First-principles data

1. otherwise clean Si(001)-2×1, with one Sn atom as the first atom's partner in its dimer, reaction H* + H* → H2(g) (recombinative desorption) at neighbouring atoms of two dimers in one row (Si-H and Si-H), 2.36 nm² cell: transition-state theory on r2SCAN+rVV10 (remark: this method missed its lab check on barriers) base-10 logarithm of the barrier-crossing rate constant in s⁻¹ at 400 °C -1.6, base-10 logarithm of the barrier-crossing rate constant in s⁻¹ at 600 °C 1.8, base-10 logarithm of the barrier-crossing rate constant in s⁻¹ at 800 °C 4.0, base-10 logarithm of the barrier-crossing rate constant in s⁻¹ at 1000 °C 5.4
2. otherwise hydrogen-terminated silicon (001)-(2×1) with one carbon atom in the nearest equivalent top site not bonded to the reaction site, reaction SiHCl3(g) → SiHCl2* + Cl* (dissociative adsorption) at the two atoms of one dimer (bare Si and bare Si), in-plane supercell area 2.36 nm²: transition-state theory on r2SCAN+rVV10 (remark: this method missed its lab check on barriers) log10 of the surface reaction rate constant in s⁻¹, starting from the adsorbed state, at 800 °C 10.7, log10 of the surface reaction rate constant in s⁻¹, starting from the adsorbed state, at 1000 °C 10.9